Calculated properties

Crystal, Case, Functional, Remark, Equilibrium charge state for E_F = E_VBM of a-Si3N4 [e], "q(E_F = E_CBM), a-Si3N4 [e]"
N dangling bond (backed by two Si) near the interface of SiO2 on Si3N4 (model 2), "in the amorphous Si3N4, 0.9 Å away from interface 2", HSE06, one site in one model; shallow levels aren't counted, 0.00, -1